Computed values

4H-SiC in P63mc, Sc on C's site, 4H polytype, hexagonal (h) C site, charge +3, 2 unpaired electrons, Sc relaxed off the site, like an interstitial beside a vacancy, no free-carrier scattering, 1e20 defects/cm³, averaged over directions
functional: PBEsol (partly with r2SCAN force constants) + T-matrix and Boltzmann transport
remark: the same calculation in r2SCAN missed its lab check on dopants that give free carriers; the defect's scattering is probably a little low; leaves out scattering by the defect's spin or reorientation; from a small supercell, whose images affect the defect strongly
LTC at 300 K with a 20 nm boundary MFP: 19.9 W/mK
LTC at 300 K with a 100 nm boundary MFP: 35.7 W/mK
LTC at 300 K with a 1000 nm boundary MFP: 57.1 W/mK

alpha-Ga₂O₃ in R3̄c, No. 167, nitrogen-for-oxygen substitution (NO), q = +5, N relaxed off-site to a vacancy–interstitial-like geometry, no electron–phonon scattering, defect density 1e20 cm⁻³, isotropic average
functional: PBEsol (partly with r2SCAN force constants) + T-matrix and Boltzmann transport
remark: the same calculation in r2SCAN missed its lab check on dopants that give free carriers; the defect's scattering is probably a little low
κL (300 K, defect IFC perturbation only): 9.70 W/mK

ZnInGaO₄ in R3m, No. 160, cobalt-for-zinc substitution (CoZn), ordered host, defect charge +1, spin moment 4 μB per defect, carrier scattering of phonons omitted, defect density 1E20/cm³, direction-averaged
functional: r2SCAN + T-matrix and Boltzmann transport
remark: this method missed its lab check on dopants that give free carriers; leaves out scattering by the defect's spin or reorientation; the change in the bonds probably reaches beyond the atoms calculated; the real, disordered material conducts heat much less well
phonon thermal conductivity at 300 K with the defect's mass mismatch but unchanged force constants: 23.9 W/mK